KYP2O7 [Cmcm] / r2SCAN meta-GGA / density: 3.10 g/cm³ / energy above competing phases: 14 meV/atom / cohesive energy: 5.78 eV/atom
Hg5In2S8 [C2] / r2SCAN meta-GGA / density: 6.29 g/cm³ / energy above competing phases: 47 meV/atom / cohesive energy: 2.43 eV/atom
Sc32Mg16BO16 [R3m, no. 160], no spin / r2SCAN meta-GGA / density: 3.10 g/cm³ / cohesive energy: 4.76 eV/atom / states at Fermi level: 0.579 per eV per atom
Y3BiTe2 [C2/m, no. 12] / r2SCAN meta-GGA / density: 6.73 g/cm³ / energy above competing phases: 14 meV/atom / cohesive energy: 4.60 eV/atom / states at Fermi level: 0.51 per eV per atom
BiMg2O4 [Fd-3m] / r2SCAN meta-GGA / density: 6.19 g/cm³ / energy above competing phases: 59 meV/atom / cohesive energy: 4.55 eV/atom / states at Fermi level: 0.05 per eV per atom
Ag2InBO4 [I-4, no. 82] / r2SCAN meta-GGA / density: 6.77 g/cm³ / energy above competing phases: 165 meV/atom / cohesive energy: 4.53 eV/atom
YZr3N4 [R-3m, no. 166] / r2SCAN meta-GGA / density: 6.90 g/cm³ / energy above competing phases: 13 meV/atom / cohesive energy: 6.99 eV/atom / states at Fermi level: 0.29 per eV per atom
BiAlO3 [Pcca] / r²SCAN+rVV10 / density: 7.15 g/cm³ / energy above competing phases: 48 meV/atom / cohesive energy: 5.27 eV/atom; vs expt.: BiAlO3 (perovskite, R3c): density 8.201 g/cm³ (from unit-cell volume)